First-principles data

Tl3Fe3O3(BO3)2 (P321)
functional: r2SCAN
heat of formation: -1.6 eV atom⁻¹

KNa3FeO5 (P-1)
functional: r2SCAN+U
first-stage gravimetric O2 release capacity: 4.9 %

Fe2CoSn3 (Cmmm)
functional: r2SCAN
largest site-resolved magnetic moment: 2.69 μB
volume magnetization μ0M: 0.71 T
magnitude of the spin polarisation of the Fermi-level density of states: 29 %
energy by which FM order is favored over the best competing order: 8 meV per magnetic atom

Be3As2 (I-42d)
functional: AFQMC on cohesion (against r2SCAN+rVV10)
ΔE_coh (AFQMC − DFT): -0.26 eV atom⁻¹

NaPS3 (Cc), wavelength: 1550
functional: at 1550 nm, r2SCAN carried to HSE06's gap by Miller's rule
largest effective NLO coefficient among phase-matching directions at 1550 nm: 9.89 pm/V
phase-matched second-harmonic figure of merit d_eff²/n³ at a fundamental wavelength of 1550 nm: 13.59 pm²/V²
Kurtz–Perry effective NLO coefficient dKP at a fundamental wavelength of 1550 nm: 8.98 pm/V
d_max at 1550 nm for E(2ω) ∥ E(ω): 12.94 pm/V

Li2IrF6 (P-31m)
functional: r2SCAN
V/N: 10 Å^3/atom

LiMn2FeO4 (I-42m)
functional: r2SCAN
heat of formation: -1.9 eV atom⁻¹

CoBr2·2H2O (C2/m)
functional: r2SCAN+rVV10
largest site-resolved magnetic moment: 2.48 μB
volume magnetization μ0M: 0.00 T
energy by which FM order is favored over the best competing order: -4 meV per magnetic atom

LaGa (Pnma)
functional: r2SCAN
heat of formation: -0.7 eV atom⁻¹

Ba2ZnF6 (P-3m1)
functional: PBE
V/N: 15 Å^3/atom

VMnSi (P4/nmm)
functional: PBE
density: 5.80 g cm⁻³
formation energy ΔEcp relative to the most competing phases: 130 meV/atom
cohesive energy: 5.00 eV atom⁻¹
electronic density of states at the Fermi level N(EF): 0.58 per eV per atom

Mg4Bi3 (P63/mmc)
functional: PBE
density: 5.97 g cm⁻³
formation energy ΔEcp relative to the most competing phases: 55 meV/atom
cohesive energy: 2.10 eV atom⁻¹
electronic density of states at the Fermi level N(EF): 0.56 per eV per atom